Simulation summary

compound, system, method, remark, result
amorphous Ta2O5 surface bearing 4.7 OH groups per nm², "reaction Ru(tmm)(CO)3 → Ru(tmm)(CO)2* + CO (Ru(tmm)(CO)3 = tricarbonyl(trimethylenemethane)ruthenium) at a full inhibitor layer of trimethoxy(propyl)silane (bound by Si(nPr)(OMe)3 + H* → SiC5H13O2* + CH4O; 1.6 per nm²), cell footprint 1.27 nm²", optB88-vdW//r²SCAN+rVV10, not checked against measurements; one patch of a glass that a learned potential made; the slab has a lower form, reaction energy (from the separated reactants to the adsorbed products) 0.25 eV; reaction energy (from the separated reactants to the separated products) 0.63 eV
amorphous-like RuO2 layer on Ru(0001) with 3.8 surface OH per nm² (modelling Ru's native oxide), "reaction Ru(tmm)(CO)3 → Ru(tmm)(CO)2* + CO (Ru(tmm)(CO)3 = tricarbonyl(trimethylenemethane)ruthenium) at a full inhibitor layer of (dimethylamino)trimethylsilane (bound by SiMe3(NMe2) + H* → SiC3H9* + C2H7N; 2.5 per nm²), cell footprint 1.57 nm²", r²SCAN+rVV10, "not checked against measurements; a surface atom is drawn up, over an unknown barrier; one patch of a glass that a learned potential made", reaction energy (from the separated reactants to the separated products) 1.65 eV
"native oxide of tungsten, modeled as amorphous WO3 with 4.1 OH per nm²", "reaction O-H* + HfCpCl3 → O-HfCl3* + CpH (HfCpCl3 = trichloro(cyclopentadienyl)hafnium), cell footprint 1.46 nm²", optB88-vdW//r²SCAN+rVV10, not checked against measurements; one patch of a glass that a learned potential made, reaction energy (from the separated reactants to the adsorbed products) -1.33 eV; reaction energy (from the separated reactants to the separated products) -0.79 eV; desorption energy of the gaseous product 0.54 eV
clean GaN(11-20), "reaction Al (adatom) + Ga (top layer) → Al (top layer) + Ga (adatom) (an adatom's exchange into the top layer), 1.14 nm² cell", HSE06-D3(BJ)//r²SCAN+rVV10, not checked against measurements, reaction energy -1.68 eV
H2O* dissociation to OH* + H* over the Ru/Si-terminated CsCl-type RuSi(110) slab, -, rev-vdW-DF2, not checked against measurements, reaction energy (each species adsorbed separately) -0.19 eV
CH2NH2_ads → CH2NH_ads + H_ads on silicon-terminated CoSi2(111), -, optB88-vdW//rev-vdW-DF2, not checked against measurements, reaction energy (each species adsorbed separately) -0.36 eV
the reaction Ni(PF3)2* → Ni(PF3)* + PF3* on Si-terminated NiSi2(111), -, rev-vdW-DF2, this method puts whole depositions too far uphill, reaction energy (each species adsorbed separately) -0.03 eV
amorphous HfO2 surface bearing 6.7 OH groups per nm², "reaction [C4H10O3P]H* + HfCl4 → [C4H10O3P]HfCl3* + HCl at a full inhibitor layer of butylphosphonic acid (bound by BuPO3H2 + OH* → PC4H10O3* + H2O; 3.3 per nm²), cell footprint 1.19 nm²", optB88-vdW//r²SCAN+rVV10, not checked against measurements; one patch of a glass that a learned potential made, reaction energy (from the separated reactants to the adsorbed products) -0.77 eV